DFT results

crystal	space group	system	theory	remark	result
B2PSb	R3m	+1% uniaxial strain along [11-20]	optB88-vdW	-	volume 15.2 Å³/atom
Ga₃AlN₄	P4̄3m	+2.4% biaxial strain in the (001) plane	PBEsol	-	volume 11.4 Å³/atom
Pd3In2	I4/mmm	-	RPA@r2SCAN	-	formation energy -0.59 eV/atom
W₄SeTe₇	Cm	-	rVV10	-	calculated smallest direct gap 0.832 eV
TiTaCoAl₅	P4/mmm	-	r2SCAN	not the ground state	density 5.709 g/cm³; mean distance to the nearest neighbour 2.703 Å; lattice constant a 3.823 Å; lattice constant c 8.411 Å; mean distance from the Co site to its 12 nearest neighbours 2.760 Å
LiCrO₂	P2/c	-	PBEsol+DMFT	-	largest lasting moment of a d shell in the paramagnet 2.874 μB; largest instantaneous moment of a d shell 3.022 μB
Cs₂TiCl₄Br₂	C2/m	-	r2SCAN	-	density 3.580 g/cm³; mean distance to the nearest neighbour 2.677 Å; lattice constant a 12.68 Å; lattice constant b 7.341 Å; lattice constant c 6.133 Å; β of the conventional cell 90.45 °
Co₂B	I4/mcm	at 8 GPa	r2SCAN	without LO-TO splitting	highest zone-center phonon 554 cm-1
BeCdSn₂SbAs₃	Cm	-	r2SCAN	-	lattice constant a 8.508 Å; lattice constant b 8.516 Å; lattice constant c 7.202 Å; density 5.524 g/cm³; mean distance to the nearest neighbour 2.428 Å; β of the conventional cell 125.6 °
CaZn₂Ge₂	C2/m	-	PBEsol	-	lowest optical phonon at the zone centre (negative if imaginary) 26.66 cm⁻¹; electron-phonon coupling constant λ 0.357; electrons' mean free path at 300 K 10.32 nm
BeZn3Te4	P-4m2	-1.2% biaxial strain in the (100) plane	PBEsol	-	energy relative to the unstrained cell 2.507 meV/atom; mean in-plane stress, positive in tension -1.279 GPa
SnSiO₄	Cmmm	+1.5% shear strain between [001] and [010]	PBEsol	-	lowest optical phonon at the zone centre (negative if imaginary) 135.3 cm⁻¹; mean lattice thermal conductivity at 300 K 29.07 W/(m K); mean lattice thermal conductivity at 300 K with a single isotope of each element 30.26 W/(m K)
SnGePb	P3m1	-	LDA	without LO-TO splitting	highest zone-center phonon 217 cm-1
AgHg2BSe3S	Pmn21	-	PBEsol	-	volume 22.6 Å³/atom
CaYTeSe	R3m	-	HSE06	doubtful: it includes the strain energy of another functional's geometry	formation energy -1.85 eV/atom
Li₂LaYSe₄	P2/m	-	r2SCAN	without LO-TO splitting	highest zone-center phonon 255 cm-1
Cu₃TaSSe₃	R3m	-	r2SCAN	without LO-TO splitting	highest zone-center phonon 404 cm-1
ZrPd₃	Pm3̄m	on the lattice of TiPd3	SCAN	-	calculated band gap 0.00 eV
Sr₂Ge₄Te₅S	C2/m	-	optB88-vdW	-	calculated band gap 0.99 eV
SnSi₅	I4̄m2	-	PET-OMAD-S (machine-learned potential)	without LO-TO splitting	highest zone-center phonon 472 cm-1
GaTaO4	Cmmm	-	rMGGAC	-	calculated smallest direct gap 2.695 eV
PbWF6	R-3	-	r2SCAN	-	lowest optical phonon at the zone centre (negative if imaginary) 70.30 cm⁻¹
HfZrN₂Se	C2/m	-	PET-OMat-S (machine-learned potential)	-	formation energy -1.69 eV/atom
rock salt ZnO	-	-0.5% uniaxial strain along [001]	LDA	-	energy relative to the unstrained cell 0.117 meV/atom; uniaxial stress, positive in tension -0.803 GPa